- Hf2ZrCoIr2Al3 (Amm2): DFT (r2SCAN) first-neighbor distance r(Co–Al) 2.46 angstrom, first-neighbor distance r(Ir–Al) 2.72 angstrom, first-neighbor distance r(Hf–Ir) 2.75 angstrom, first-neighbor distance r(Zr–Ir) 2.78 angstrom
- In3La2Y (P4/mmm): DFT (r2SCAN) bare conduction-electron plasma energy Ep 3.13 eV, smallest principal Drude plasma energy ħω_p 2.49 eV, ħω of the lowest plasmon 10.28 eV, Q_LSP (−ε′/ε″) at 633 nm 0.24, solar absorptance of an opaque sample 39 %, T_lum (film thickness 10 nm) 21 %
- BaTe (Pm-3m): r2SCAN+rVV10 bulk modulus 36.4 GPa; vs observed: bulk modulus = 27.5 GPa (8-coordinate, high-pressure phase)
- Br2Cu2IRb (P2_1/m): r2SCAN+rVV10 4p orbital population per Rb atom (occupied states) 6.0, occupied Rb 4p band centre relative to the VBM -10.77 eV, 3d orbital population per Cu atom (occupied states) 9.9, occupied Cu 3d band centre relative to the VBM -1.33 eV, 5p orbital population per I atom (occupied states) 5.4, occupied I 5p band centre relative to the VBM -3.45 eV
- ordered KLiTe0.5Se0.5 (P4mm): r2SCAN+rVV10 electron band mass 0.31 m_0
- K4B10O15(OH)4 (C2/c): hybrid DFT (HSE06) calculated band gap 7.01 eV
- CoO6ReSr2 (R-3): r2SCAN+U plasma frequency 0.36 eV, rms band velocity at the Fermi level 0.99 ×10⁵ m/s, ρλ 403 ×10⁻¹⁶ Ω m², lowest Drude plasma frequency 0.35 eV, largest principal plasma frequency 0.36 eV, ρλ product along the best axis 390 ×10⁻¹⁶ Ω m²
- ordered Cs0.5K0.5AuTe (P-3m1): r2SCAN+rVV10 lightness (L*) 56, a* 1, b* -5, C* 6
- Ag2FeI4 (I-42m): r2SCAN+U+rVV10 hole eff. mass (ab plane) 1.8 m_0, c-axis hole effective mass 2.8 m_0
- AgGa3Sn4Sr2 (P-4m2), 119Sn Mössbauer resonance: DFT (r2SCAN) site-averaged isomer shift δIS (CaSnO3 or SnO2 reference) 2.15 mm/s
- MgAu3 (Cmcm): DFT (r2SCAN) DOS at the Fermi level 0.24 per eV per atom
- Br2Cl4K2Tc (C2/m): r2SCAN+rVV10 electron band mass 3.10 m_0